First-principles data

Crystal & Case & Method & Remark & Lowest segregation energy relative to the same kind of site in bulk CuAl₂ (negative if bound) [eV] \\
\hline
Mg_Al substitution at the (101)[010] STGB in θ-CuAl₂ & 1.08 at/nm² of solute & RPBE & not checked against measurements; a lower structure of the clean boundary exists & -0.28 \\